AsP (R3m, rhombohedral) by r2SCAN → heat of formation 0.1 eV/atom
TaAs2 (I4/mmm) by rev-vdW-DF2 → heat of formation -0.2 eV/atom
ZrS2 (I41/amd) by PBE → heat of formation -1.5 eV/atom [lab value: ZrS2 (α, P-3m1): formation enthalpy -577.39 kJ/mol (298 K)]
CuCdZn₄O₆ (copper cadmium zinc oxide) (R3, rhombohedral) by WC → heat of formation -1.3 eV/atom
NbS₃SeSn (P3m1, trigonal) by PBE (remark: doubtful: it includes the strain energy of another functional's geometry) → heat of formation -0.6 eV/atom
PbCaZr2O6 (P4/mmm) by SCAN → heat of formation -3.1 eV/atom
Ge₃HfO₉Ti₂ (P4mm, tetragonal) by r2SCAN (remark: doubtful: it includes the strain energy of another functional's geometry) → heat of formation -2.3 eV/atom
ordered In₀.₇₅Ga₀.₂₅S (I4̄2m, tetragonal) by MACE-MPA-0 (machine-learned potential) → heat of formation -0.5 eV/atom
BaZr₃O₆ (barium zirconium oxide) (R32, rhombohedral) by PBEsol → heat of formation -3.0 eV/atom
Au-Ni-Sn compound AuNi₃Sn₄ (P2/m, monoclinic) by PBEsol → heat of formation -0.3 eV/atom
ordered InP₀.₄As₀.₄Sb₀.₂ (I4̄m2, tetragonal) by LDA → heat of formation -0.2 eV/atom
GeSc3SbSe7 (P3m1) by rev-vdW-DF2 → heat of formation -1.2 eV/atom
Sr2ZrGeO6 (Fm-3m) by revPBE → heat of formation -2.6 eV/atom
ordered PbS₀.₄Se₀.₆ (C2/m, monoclinic) by PBEsol → heat of formation -0.5 eV/atom
Ti₂PtNiGe₂ (titanium platinum nickel germanide) (P4̄m2, tetragonal) by PBE → heat of formation -0.8 eV/atom
CrMoN₂ (chromium molybdenum nitride) (P3̄m1, trigonal) by MACE-MPA-0 (machine-learned potential) → heat of formation -0.4 eV/atom
CdGeO₄Zn (Pmma, orthorhombic) by PBEsol (remark: doubtful: it includes the strain energy of another functional's geometry) → heat of formation -1.4 eV/atom
Sc3NiC4 (Immm) by LAK (remark: doubtful: it includes the strain energy of another functional's geometry) → heat of formation -0.5 eV/atom
RuB2-type osmium diboride by PBEsol (remark: doubtful: it includes the strain energy of another functional's geometry) → heat of formation -0.2 eV/atom
TiSnNbSe₆ (titanium tin niobium selenide) (Cm, monoclinic) by LDA (remark: doubtful: it includes the strain energy of another functional's geometry) → heat of formation -0.8 eV/atom
Bi3Se4Br (C2/m) by PBEsol → heat of formation -0.5 eV/atom
O₇TeZr₄ (Pmm2, orthorhombic) by PBE (remark: doubtful: it includes the strain energy of another functional's geometry) → heat of formation -3.0 eV/atom
Mg₃S₂Se (Cm, monoclinic) by PBEsol → heat of formation -1.3 eV/atom
B₂CSe (P3m1, trigonal) by LAK (remark: doubtful: it includes the strain energy of another functional's geometry) → heat of formation 0.3 eV/atom